| crystal | system | functional | remark | ground-state Bader charge of Co [e] | Bader charge on core-ionised Co, counting the hole's positive charge [e] |
|---|---|---|---|---|---|
| clean CoSi2(111) surface with Si–Co–Si trilayer termination | surface Co atom (bonded to 7 Si, and to Ta of the adsorbate; 0.2 Å below the adsorbate-free surface's top heavy atom) beside reacted Ta(NMe2)5 (split into C8H24N4Ta (on Co and Si) and C2H6N (on Si)), surface coverage 0.91 nm⁻² | r2SCAN on r2SCAN+rVV10 geometries | other products may be lower | -1.12 | -0.84 |